Computed values

formula	symmetry	method	result
WB2	R-3m	r²SCAN	c33 938.3 GPa; c44 294.6 GPa; Poisson's ratio from the Hill-averaged bulk and shear moduli 0.189; longitudinal wave velocity of the polycrystalline aggregate 7.447 km s⁻¹; transverse acoustic velocity v_T in polycrystalline form 4.612 km s⁻¹; Debye temperature from elastic constants 713.4 K
tetragonal InGa2AlP4	I-42m, #121	r2SCAN+SOC	calculated bandgap 1.83 eV
tetragonal Y6Pd2LiHg3	I4mm, #107	GAM	density of states N(E) averaged over approximately E_F ± 0.4 eV 0.965 states/eV per atom
tetragonal MoCo2B2	I4/mmm, #139	r²SCAN	ρ_0λ along c 4.940 10⁻¹⁶ Ω m²
orthorhombic La4BiSbO4	Cmmm, #65	vdW-DF-C09	cell volume per atom 22.7 Å^3/atom
tetragonal La2NiCuC	P4/mmm, #123	PET-OMat-S (machine-learned potential)	bulk modulus B_0 86 GPa
orthorhombic Ag2GeSeTe2	Cmc21, #36	r²SCAN	lowest Γ-point phonon frequency excluding acoustic modes (imaginary reported as negative) 21.42 cm-1; average lattice thermal conductivity at 300 K 0.569 W m⁻¹ K⁻¹; direction-averaged lattice contribution to the thermal conductivity at 300 K with every element isotopically pure 0.572 W m⁻¹ K⁻¹
rhombohedral AuSbSe2	R-3m, #166	LC-ωPBE	calculated bandgap 4.98 eV